DFT results

With DFT-PBEsol, we obtain for Ba2InBi5 in I4mm, #107 a B0 of 37 GPa.

With BEEF-vdW, we obtain for HfCdMg2 in P4/mmm a lowest zone-centre optic mode frequency (negative when imaginary) of 103.4 cm⁻¹.

With rev-vdW-DF2, we obtain for As2S7 in P-1, #2 a volume of 23.6 Å3/atom.

Calculations on Mn2Ga2S5 in P6_3/mmc, #194 with PBEsol+DMFT (remark: not the ground state) yield a max. long-lived d moment (PM state) of 4.498 μB and a largest unscreened (instantaneous) d-shell local moment of 4.542 μB.

With r2SCANh, we obtain for Cd2Pb3SnS6 in P3m1, #156 a computed bandgap of 1.00 eV.

With MACE-MPA-0+D3(BJ) (machine-learned potential), we obtain for copper metavanadate (CuV2O6) in P-1, #2 (uniaxial strain ε = +2% along [001]) a volume of 12.5 Å3/atom.

With DFT-HSE06, we obtain for NaYIn2Cl6 in R3, #146 an enthalpy of formation of -1.74 eV/atom.

With DFT-HSE06, we obtain for KBaP in F-43m, #216 a computed Eg^dir of 2.033 eV and a hole effective mass (harmonic mean over directions) of 1.244 mₑ.

Calculations on Hf2Zr6ON in I4/mmm, #139 with rMS-RPBEl yield a computed bandgap of 0.00 eV.

Calculations on KIrAu3C6N6 in P312 with DFT (LDA) (remark: doubtful: it includes the strain energy of another functional's geometry) yield an enthalpy of formation of 0.28 eV/atom.

With DFT-PBEsol, we obtain for Ga4SnSb2Te in Fmm2 a computed bandgap of 0.00 eV.

With DFT-HSE06, we obtain for Na3Ag3As2 in R-3m a computed Eg^dir of 1.105 eV.